Simulation summary

Calculations on the reaction Ru(tmm)(CO)3 → Ru(tmm)(CO)2* + CO (Ru(tmm)(CO)3 = tricarbonyl(trimethylenemethane)ruthenium) at a full inhibitor layer of (tert-butyl)(dimethylamino)dimethylsilane (bound by SiMe2(tBu)(NMe2) + H* → SiC6H15* + C2H7N; 2.1 per nm²), less one molecule per cell, on OH-terminated amorphous SiO$_{2}$ (4.1 OH nm⁻²) (1.45 nm² of surface per supercell) with optB88-vdW//r2SCAN+rVV10 (remark: not checked against measurements; one patch of a glass that a learned potential made; the slab has a lower form) yield a transition-state energy (relative to the separated reactants) of 0.84 eV, an activation barrier (from the adsorbed state) of 1.72 eV, a shift of the transition-state energy by the inhibitor (inhibited less uninhibited surface, each at its best site) of 0.13 eV, a reaction energy (from the separated reactants to the adsorbed products) of 0.66 eV and a reaction energy (from the separated reactants to the separated products) of 0.93 eV.